Computed values

compound  system  functional  remark  Al 2p3/2 XPS binding energy referred to the vacuum level of the surface before adsorption and calibrated to a single measured peak [eV]
bare α-Al₂O₃ (0001) substrate  surface Al atom (bonded to 3 O, and to Cl of the adsorbate; 0.7 Å above the adsorbate-free surface's top heavy atom) beside intact adsorbed MoOCl4, surface concentration Γ = 0.73 nm⁻²  PBEsol ΔSCF on r2SCAN+rVV10 geometries  its lab check passed, but had no case like this; partly dissociated, with a bond stretched by over 18%; its calibration, in a metal, may not carry over; a bond of the surface opens  79.07